First-principles data

## BiHf₂P [R3m, No. 160]
r2SCAN results
real part ε1 of the complex permittivity for 633 nm light: 7.7
imaginary part of the dielectric constant at a wavelength of 633 nm: 22

## Cu₂LaPd [Cmcm, No. 63]
r2SCAN results
real part ε1 of the complex permittivity for 633 nm light: -3.0
imaginary part of the dielectric constant at a wavelength of 633 nm: 16

## Ag₄Al₅ [P1̄, No. 2]
r2SCAN results
real part ε1 of the complex permittivity for 633 nm light: -28
imaginary part of the dielectric constant at a wavelength of 633 nm: 23

## CaScZn2 [P4/mmm]
r2SCAN results
real part ε1 of the complex permittivity for 633 nm light: 2.2
imaginary part of the dielectric constant at a wavelength of 633 nm: 11

## AsSnSr [P4/nmm, No. 129]
r2SCAN+rVV10 results
real part ε1 of the complex permittivity for 633 nm light: 5.2
imaginary part of the dielectric constant at a wavelength of 633 nm: 10

## FeIrSnTi [F4̄3m, No. 216]
r2SCAN results
real part ε1 of the complex permittivity for 633 nm light: 7.8
imaginary part of the dielectric constant at a wavelength of 633 nm: 20

## AlAuY₂ [P4/mmm, No. 123]
r2SCAN results
real part ε1 of the complex permittivity for 633 nm light: -4.9
imaginary part of the dielectric constant at a wavelength of 633 nm: 22

## MoTa₂W₃ [Cmmm, No. 65]
r2SCAN results
real part ε1 of the complex permittivity for 633 nm light: -4.8
imaginary part of the dielectric constant at a wavelength of 633 nm: 22

## Nb2Pd8In [C2/m]
r2SCAN results
real part ε1 of the complex permittivity for 633 nm light: 0.67
imaginary part of the dielectric constant at a wavelength of 633 nm: 26

## AuCu₁₅Zn₄ [P4/mmm, No. 123]
r2SCAN results
real part ε1 of the complex permittivity for 633 nm light: -14
imaginary part of the dielectric constant at a wavelength of 633 nm: 4.7

## Pt₃Zn₈ [C2/m, No. 12]
r2SCAN results
real part ε1 of the complex permittivity for 633 nm light: -1.9
imaginary part of the dielectric constant at a wavelength of 633 nm: 14

## La6ZnSi2 [Immm]
r2SCAN results
real part ε1 of the complex permittivity for 633 nm light: -3.6
imaginary part of the dielectric constant at a wavelength of 633 nm: 22

## YPtGa2 [Cmcm]
r2SCAN results
real part ε1 of the complex permittivity for 633 nm light: 0.47
imaginary part of the dielectric constant at a wavelength of 633 nm: 23

## Ge₂Ir₂La [P4/nmm, No. 129]
r2SCAN results
real part ε1 of the complex permittivity for 633 nm light: 0.80
imaginary part of the dielectric constant at a wavelength of 633 nm: 17

## Hf3V8W [P3m1]
r2SCAN results
real part ε1 of the complex permittivity for 633 nm light: -1.9
imaginary part of the dielectric constant at a wavelength of 633 nm: 35

## Ca₂InIr₂ [C2/c, No. 15]
r2SCAN results
real part ε1 of the complex permittivity for 633 nm light: 5.7
imaginary part of the dielectric constant at a wavelength of 633 nm: 16

## CoTe₂ [P3̄m1, No. 164]
r2SCAN+rVV10 results
real part ε1 of the complex permittivity for 633 nm light: 2.1
imaginary part of the dielectric constant at a wavelength of 633 nm: 21

## Mn2Ge [P-62m]
r2SCAN results
real part ε1 of the complex permittivity for 633 nm light: -2.7
imaginary part of the dielectric constant at a wavelength of 633 nm: 23

## Y₃Zr₄ [P6₃/m, No. 176]
r2SCAN results
real part ε1 of the complex permittivity for 633 nm light: -4.0
imaginary part of the dielectric constant at a wavelength of 633 nm: 23

## Al₂Au₆Ge [C2/m, No. 12]
r2SCAN results
real part ε1 of the complex permittivity for 633 nm light: -18
imaginary part of the dielectric constant at a wavelength of 633 nm: 20

## MoNi₂Pd [P4/mmm, No. 123]
r2SCAN results
real part ε1 of the complex permittivity for 633 nm light: -4.4
imaginary part of the dielectric constant at a wavelength of 633 nm: 28

## V₂W₅ [C2/m, No. 12]
r2SCAN results
real part ε1 of the complex permittivity for 633 nm light: -0.99
imaginary part of the dielectric constant at a wavelength of 633 nm: 24

## Ac₂IRh₂ [P6̄m2, No. 187]
r2SCAN+rVV10 results
real part ε1 of the complex permittivity for 633 nm light: 1.4
imaginary part of the dielectric constant at a wavelength of 633 nm: 19

## Co₆Ho₇Sn₂₃ [P3̄m1, No. 164]
r2SCAN results
real part ε1 of the complex permittivity for 633 nm light: 1.7
imaginary part of the dielectric constant at a wavelength of 633 nm: 31